Computed values

When NaScAg2Cl6 [R3] is calculated with DD-RSH-CAM, the theoretical bandgap energy is 6.3 eV.

When trigonal TiN2O6F2 [P-3, No. 147] is calculated with rVV10, the heat of formation is -0.9 eV per atom.

We ran MACE-MPA-0 (machine-learned potential) on orthorhombic Y2Mn2CoCuGe4 [C222, No. 21] and found that its cell volume per atom is 17 Å3/atom.

When WO2Cl2 [Cmcm] is calculated with rVV10, the cell volume per atom is 21 Å3/atom.

When monoclinic lutetium selenide (Lu2Se3) [P21/m, No. 11] is calculated with r²SCAN, the theoretical minimum vertical band gap is 1.291 eV.

We ran r²SCAN on Au3AgBi2 [I4/mmm] and found that its cell volume per atom is 24 Å3/atom.

When LiAlI4 [I-4] (-1% biaxial strain in the (100) plane) is calculated with r²SCAN, the theoretical minimum vertical band gap is 4.288 eV.

When tetragonal hafnium tin oxide (HfSnO4) [P-421m, No. 113] is calculated with r²SCAN (remark: without LO-TO splitting), the highest Γ-point phonon frequency is 782 1/cm.